Cu2C3S3 (P-1) by revTPSS (remark: doubtful: it includes the strain energy of another functional's geometry) => formation energy 0.09 eV per atom
Ti2Ru4Ni2Al3Si (I4mm) by DFT (PBEsol) => formation energy -0.68 eV per atom
Pd2Au12AlIn (Cmmm) by MS-PBEl (remark: doubtful: it includes the strain energy of another functional's geometry) => formation energy -0.20 eV per atom
Ta6AgAu3 (Amm2) by SevenNet-l3i5 (machine-learned potential) => formation energy -0.09 eV per atom
Hg2Zn3Se3Te2 (R3m) by DFT (PBEsol) => formation energy -0.36 eV per atom
HfPt2Cu (I4/mmm) by DFT (r2SCAN) => formation energy -0.92 eV per atom
In2Al2AsSb3 (P3m1) by MACE-MPA-0 (machine-learned potential) => formation energy -0.17 eV per atom
Co2PdNi (P-6m2) by DFT (PBEsol) => formation energy 0.10 eV per atom
ZrTa5Ru8Ga2 (P2/m) by DFT (PBEsol) => formation energy -0.45 eV per atom
BaAs2P (C2/m) by DFT (PBEsol) => formation energy -0.65 eV per atom
Hg2NI (P63/mmc) by hybrid DFT (HSE06) => formation energy 0.22 eV per atom
PtCu4Ga (P-3m1) by SG4 (remark: doubtful: it includes the strain energy of another functional's geometry) => formation energy -0.17 eV per atom